First-principles data

Q: What does r²SCAN give for amorphous Ta-Zr-Al-O (cation ratio Ta:Zr:Al = 67:26:7) (remark: a learned potential made the glass)?
A: The ε(0) is 18.4.

Task: estimate the r²SCAN result for amorphous Si93Sr7 oxide (remark: a learned potential made the glass).
Answer: ε(0) 4.43

Q: What does a learned potential give for amorphous Si50Ta42Al8 oxide?
A: The density is 4.206 g/cm³, the atomic density is 63.27 atoms/nm³ and the cation coordination number (average) is 4.482.

Task: estimate the r²SCAN+rVV10 result for amorphous As50Ga11Te39 (remark: a learned potential made the glass).
Answer: density 5.218 g/cm³, E-modulus 23.6 GPa, mean coordination 2.82, mean bond length 2.590 Å and formation energy E_f 0.0106 eV atom⁻¹